With rVV10, we obtain for Nb3SeTe8 [C2/m, monoclinic] (applied [100]–[010] shear of +3.38%) a DOS within ~0.4 eV of E_F of 0.724 states/eV per atom, an E_strain of 1.016 meV atom⁻¹ and a stress in shear of 0.338 GPa. With r²SCAN, we obtain for Hf2ZnIn [P4/mmm, tetragonal] a DOS within ~0.4 eV of E_F of 0.737 states/eV per atom and a largest normal-mode wavenumber at the simulation cell's Brillouin-zone center of 185.6 cm⁻¹. With PBEsol, we obtain for MnZn12 [Im-3, cubic] (lattice parameters set to MnAl12 values) a DOS within ~0.4 eV of E_F of 0.423 states/eV per atom, a spin polarization ratio near the Fermi energy of -12.02 % and a maximum local spin moment of 2.991 μ_B. Calculations on TiReSn2S8 [C2/m, monoclinic] with r²SCAN yield a DOS within ~0.4 eV of E_F of 0.476 states/eV per atom. Calculations on Mg6TlGaN [F-43m, cubic] with AM05 yield a DOS within ~0.4 eV of E_F of 0.392 states/eV per atom, a largest normal-mode wavenumber at the simulation cell's Brillouin-zone center of 450.9 cm⁻¹ and an alloy formation enthalpy from the Fm-3m parent compounds Mg6Tl2N and Mg6Ga2N of 5.652 meV atom⁻¹. With PBEsol, we obtain for Ti3SiN2 [P6_3/mmc, hexagonal] (lattice parameters set to Ti3GeN2 values) a DOS within ~0.4 eV of E_F of 0.410 states/eV per atom. Calculations on Ba2PdCuP2 [Amm2, orthorhombic] with LDA (remark: doubtful) yield a DOS within ~0.4 eV of E_F of 0.346 states/eV per atom. Calculations on Mg2La4TlGaN2 [I4/mmm, tetragonal] with r²SCAN+D3(BJ)-ATM+SOC yield a DOS within ~0.4 eV of E_F of 0.391 states/eV per atom. Calculations on Cu2CdSnSeSTe2 [Cm, monoclinic] with r²SCAN yield a DOS within ~0.4 eV of E_F of 0.106 states/eV per atom, a largest normal-mode wavenumber at the simulation cell's Brillouin-zone center of 289.6 cm⁻¹ and an alloy formation enthalpy from the Fmm2 parent compounds Cu2CdSnSe2Te2 and Cu2CdSnS2Te2 of -1.725 meV atom⁻¹. With SOGGA, we obtain for Ta4CuAgAl6 [C2/m, monoclinic] a DOS within ~0.4 eV of E_F of 0.422 states/eV per atom. Calculations on Hf2TiCoV4Ge4 [Amm2] with r²SCAN+rVV10 yield a DOS within ~0.4 eV of E_F of 0.670 states/eV per atom. Calculations on VTaCN [P31m] with rev-vdW-DF2 yield a DOS within ~0.4 eV of E_F of 0.462 states/eV per atom. With BEEF-vdW, we obtain for Ba4Pd4Te3Se [Imm2] (+1% biaxial strain in the (010) plane) a DOS within ~0.4 eV of E_F of 0.072 states/eV per atom. Calculations on Li3MgSc4Pt4 [P-1] with PBEsol yield a DOS within ~0.4 eV of E_F of 0.608 states/eV per atom, a polycrystalline shear modulus in the Voigt-Reuss-Hill approximation of 35.07 GPa, a Hill-averaged Young's modulus of 94.00 GPa, a largest normal-mode wavenumber at the simulation cell's Brillouin-zone center of 499.3 cm⁻¹, an alloy formation enthalpy from the Cmcm parent compounds MgScPt and LiScPt of 1.827 meV atom⁻¹ and a Poisson's ratio ν_H in the Hill approximation of 0.340. Calculations on Y4HfZrN6 [C2/m, monoclinic] (ε_biax = -3.6% in the (001) plane, all other strains zero) with PBEsol yield a DOS within ~0.4 eV of E_F of 0.176 states/eV per atom, an E_strain of 58.13 meV atom⁻¹ and a half-trace of the in-plane stress tensor (compression negative) of -21.16 GPa. Calculations on Rh2PdAuNi4Ge4 [I4mm, tetragonal] ((001)-plane biaxial strain: +1.6%) with HSEsol yield a DOS within ~0.4 eV of E_F of 0.197 states/eV per atom, an E_strain of 6.056 meV atom⁻¹ and a half-trace of the in-plane stress tensor (compression negative) of 4.485 GPa. Calculations on Ta3Fe3Ni3Al2Ga [Imm2, orthorhombic] with optB86b-vdW yield a DOS within ~0.4 eV of E_F of 0.763 states/eV per atom, a spin polarization ratio near the Fermi energy of 0.18 % and a maximum local spin moment of 0.956 μ_B. Calculations on TaPd2 [Cmcm] with PBEsol yield a DOS within ~0.4 eV of E_F of 0.574 states/eV per atom, a polycrystalline shear modulus in the Voigt-Reuss-Hill approximation of 59.42 GPa, a Hill-averaged Young's modulus of 163.8 GPa, a largest normal-mode wavenumber at the simulation cell's Brillouin-zone center of 218.2 cm⁻¹, a Poisson's ratio ν_H in the Hill approximation of 0.379 and a longitudinal sound velocity v_l (polycrystalline) of 4.652 km s⁻¹. With r²SCAN+rVV10+SOC, we obtain for Hf4TaNbC6 [C2/m, monoclinic] a DOS within ~0.4 eV of E_F of 0.230 states/eV per atom. With mBEEF, we obtain for Mg2CdIr9 [Imm2, orthorhombic] a DOS within ~0.4 eV of E_F of 0.552 states/eV per atom and an alloy formation enthalpy from the Imm2 parent compounds MgIr3 and CdIr3 of -6.789 meV atom⁻¹. Calculations on Ta6C5 [C2/m] with LDA yield a DOS within ~0.4 eV of E_F of 0.312 states/eV per atom. Calculations on ScCo2In [Cmmm, orthorhombic] with PBEsol yield a DOS within ~0.4 eV of E_F of 0.498 states/eV per atom. Calculations on HfTi4S4Se6 [P3m1, trigonal] (ε_[1-100] = -1.2%, uniaxial) with LDA yield a DOS within ~0.4 eV of E_F of 0.370 states/eV per atom. With HSE06+D3(BJ), we obtain for SnMo3S5Te3 [P3m1] (remark: doubtful) a DOS within ~0.4 eV of E_F of 0.150 states/eV per atom. Calculations on Mg3Cu3S4Te2 [P3m1, trigonal] (at 1 GPa) with PBEsol yield a DOS within ~0.4 eV of E_F of 0.534 states/eV per atom. Calculations on Zr2FeZn3 [R-3m, rhombohedral] with OFR2 yield a DOS within ~0.4 eV of E_F of 0.780 states/eV per atom and a maximum local spin moment of 2.150 μ_B. With r²SCAN+D3(BJ)-ATM, we obtain for Ba2Mg2AlGa5 [C222] a DOS within ~0.4 eV of E_F of 0.328 states/eV per atom and an alloy formation enthalpy from the I-4m2 parent compounds BaMgGa3 and BaMgAl3 of -24.32 meV atom⁻¹. With PBEsol+SOC, we obtain for LaBiFe2O6 [R32, rhombohedral] a DOS within ~0.4 eV of E_F of 0.588 states/eV per atom, a maximum local spin moment of 3.218 μ_B and a highest atom-resolved orbital moment m_L in absolute value of 0.063 μ_B. Calculations on Y6N3S2O [C2/m, monoclinic] with r²SCAN yield a DOS within ~0.4 eV of E_F of 0.265 states/eV per atom. Calculations on Ta5VCN5 [P3m1, trigonal] with r²SCAN+SOC yield a DOS within ~0.4 eV of E_F of 0.278 states/eV per atom. Calculations on HfNb2Ru3N6 [P312] with LDA yield a DOS within ~0.4 eV of E_F of 0.509 states/eV per atom. Calculations on LaAu2Zn2 [Fmmm, orthorhombic] with PBEsol yield a DOS within ~0.4 eV of E_F of 0.544 states/eV per atom.